| crystal | symmetry | system | functional | ionisation energy [eV] |
|---|---|---|---|---|
| Cl₃K₂Na | I4/mmm, no. 139 | (1 1 0)-oriented surface, d_slab = 9.3 Å | LDA | 6.45 |